crystal	symmetry	case	method	result
Sc5TiPt6	#71	-	r2SCAN	imaginary dielectric function ε_2 (interband only) at 3 eV 4.6; imaginary dielectric function ε_2 (interband only) at 5 eV 17
C26H28N4O10	#2	-	r2SCAN+rVV10	mean Bader effective charge Q_B of C 0.55 e; mean Bader effective charge Q_B of H 0.12 e; mean Bader effective charge Q_B of O -1.23 e; mean Bader effective charge Q_B of N -1.29 e
Ga2CrPuO8	#65	-	r2SCAN+U	average volume of gallium atoms by Bader partitioning 7.1 Å^3; average volume of chromium atoms by Bader partitioning 6.8 Å^3; average volume of plutonium atoms by Bader partitioning 13.7 Å^3; average volume of oxygen atoms by Bader partitioning 11.9 Å^3
SnGeOF2	C2/m	119Sn Mössbauer spectrum	r2SCAN+rVV10	isomer shift (IS) at the Sn site relative to CaSnO3 or SnO2 3.29 mm/s; Sn quadrupole splitting 2.74 mm/s; zz component of the Sn electric-field-gradient tensor in its principal axis system -32.3 ×10²¹ V/m²; asymmetry parameter η of the Sn EFG tensor 0.38
Na2BiPuSe4	#10	-	r2SCAN+rVV10	E_form -1.31 eV per atom
VNi6Zn3	P21/m	-	r2SCAN	V/N 11.3 Å³/atom
C10H16Cl5Cu3N4Se2	#15	-	r2SCAN+rVV10	V/N 12.1 Å³/atom
MgTi4Rh5	P4/mmm	-	r2SCAN	small-sphere absorption in water over the 400–700 nm range 10 μm²/μm³; small-sphere absorption in water over the 700–1350 nm range 6.8 μm²/μm³